r2SCAN+rVV10 run on bare amorphous HfO₂ substrate, Mo(CO)6 adsorbed, 1.19 nm² cell (remark: one patch of a glass that a learned potential made) finished: shortest distance from the molecule's O to the surface's Hf = 2.35 Å, net Bader charge of the adsorbed molecule = 0.00 e